[RPBE//rev-vdW-DF2] the reaction Al(CH3)ClI* → AlClI* + CH3* on Al-terminated γ-TiAl(110): forward activation barrier from the adsorbed reactant = 0.35 eV, apparent activation barrier, referenced to the gas-phase reactant = -0.64 eV